Computed values

dissociative electron capture by gaseous SnH₃(OH) to give SnH₂(OH) + H⁻ by CCSD(T)//ωB97X-D3(BJ) (remark: not checked against measurements) => thermochemical onset at 0 K 2.45 eV
gas-phase dissociative ionization e⁻ + ZnMe(dmp) → ZnMe + dmp⁺ (rearranged) + 2 e⁻, dmp: 3-dimethylaminopropyl by ωB97M-V//ωB97X-D3(BJ) (remark: not checked against measurements) => thermochemical onset at 0 K 8.28 eV
the gas-phase dissociative electron attachment e⁻ + TaCl(OH) → Ta(OH) + Cl⁻ by r²SCAN-D4//ωB97X-D3(BJ) (remark: not checked against measurements; a ground state's spin is unsure) => thermochemical onset at 0 K 1.98 eV
dissociative ionization channel e⁻ + [GaF₃]2(g) → GaF₃⁺(g) + GaF₃(g) + 2 e⁻ by r²SCAN-D4//ωB97X-D3(BJ) (remark: not checked against measurements) => thermochemical onset at 0 K 15.30 eV
gas-phase dissociative electron attachment e⁻ + AlCl2(dmae) → AlCl2 + dmae⁻, dmae: 2-dimethylaminoethoxo by B2GP-PLYP-D3(BJ)//ωB97X-D3(BJ) (remark: not checked against measurements) => thermochemical onset at 0 K 4.44 eV
electron-capture-induced dissociation of vapor-phase Fe(O₂CH) into O₂CH and Fe⁻ by B2GP-PLYP-D3(BJ)//ωB97X-D3(BJ) (remark: not checked against measurements; a ground state's spin is unsure) => thermochemical onset at 0 K 3.76 eV
the gas-phase ion-pair formation e⁻ + Co(iPr-amd) → Co⁻ + iPr-amd⁺ (rearranged) + e⁻, iPr-amd: N,N'-diisopropylacetamidinato by B2GP-PLYP-D3(BJ)//ωB97X-D3(BJ) (remark: not checked against measurements; spin-contaminated; an electronic state is unsure) => thermochemical onset at 0 K 7.18 eV
gas-phase EI fragmentation CCl₂BrI + e⁻ → [CClBrI]⁺ + Cl + 2e⁻ by PBE0-D3(BJ)//ωB97X-D3(BJ) => thermochemical onset at 0 K 10.52 eV
gas-phase dissociative ionization e⁻ + ZnCl(NEtMe) → Zn(NEtMe) + Cl⁺ + 2 e⁻ by CCSD(T)//ωB97X-D3(BJ) (remark: not checked against measurements) => thermochemical onset at 0 K 17.60 eV
gas-phase EI fragmentation InBr₃(CO) + e⁻ → [InBr₂(CO)]⁺ + Br + 2e⁻ by r²SCAN-D4//ωB97X-D3(BJ) (remark: not checked against measurements) => thermochemical onset at 0 K 10.79 eV
the gas-phase dissociative electron attachment e⁻ + SnBr3 → SnBr2 + Br⁻ by ωB97M-V//ωB97X-D3(BJ) (remark: not checked against measurements) => thermochemical onset at 0 K -1.85 eV
IF₆⁻ formation by electron attachment to gas-phase IF₇ with loss of a neutral fluorine atom by PBE0-D3(BJ)//ωB97X-D3(BJ) (remark: not checked against measurements) => thermochemical onset at 0 K -3.83 eV
gas-phase dissociative ionization e⁻ + Co(allyl)(CO)2 → Co(CO)2 + allyl⁺ + 2 e⁻ by PBE0-D3(BJ)//ωB97X-D3(BJ) (remark: not checked against measurements) => thermochemical onset at 0 K 10.62 eV
gas-phase dissociative electron attachment e⁻ + HiPr-fmd → (CH3)2CHNCHNH⁻ + iPr, parent molecule: N,N'-diisopropylformamidine by ωB97M-V//ωB97X-D3(BJ) (remark: not checked against measurements) => thermochemical onset at 0 K 1.53 eV
the gas-phase dissociative ionization e⁻ + XeF3 → XeF2⁺ + F + 2 e⁻ by r²SCAN-D4//ωB97X-D3(BJ) (remark: not checked against measurements) => thermochemical onset at 0 K 12.56 eV
AlI₃-loss channel giving AlI₃⁻ in gas-phase DEA to (AlI₃)2 by PBE0-D3(BJ)//ωB97X-D3(BJ) (remark: not checked against measurements) => thermochemical onset at 0 K -0.61 eV